Calculated properties

Compound	Case	Functional	Remark	Result
Ni/Si-terminated NiSi(010) with one Si atom 1.6 Å below the surface replaced by As	indices refer to a cell with b < a < c	rev-vdW-DF2	metastable, as a structure with a displaced host atom lies lower	As height above the topmost atoms of the clean surface -1.57 Å; off-site displacement of As 0.07 Å; nearest As–Ni separation 2.29 Å; nearest As–Si separation 2.70 Å; Bader charge on As -0.03 e; maximum host-atom displacement Δr_max 0.11 Å
As in place of one Si atom 0.5 Å below the Si-terminated tetragonal WSi2(112) surface	-	rev-vdW-DF2	-	As height above the topmost atoms of the clean surface -0.34 Å; off-site displacement of As 0.17 Å; nearest As–Si separation 2.61 Å; nearest As–W separation 2.69 Å; Bader charge on As -0.45 e; maximum host-atom displacement Δr_max 0.30 Å
As in place of one Mo atom 4.6 Å below the Mo/Si-terminated tetragonal MoSi2(110) surface	-	rev-vdW-DF2	-	As height above the topmost atoms of the clean surface -3.99 Å; off-site displacement of As 0.62 Å; nearest As–Si separation 2.43 Å; nearest As–Mo separation 2.81 Å; Bader charge on As -0.44 e; maximum host-atom displacement Δr_max 0.42 Å
stepped Ru(10-15) with one Ru atom at a depth of 2.3 Å replaced by As	-	rev-vdW-DF2	-	As height above the topmost atoms of the clean surface -2.36 Å; off-site displacement of As 0.07 Å; nearest As–Ru separation 2.52 Å; Bader charge on As 0.08 e; maximum host-atom displacement Δr_max 0.12 Å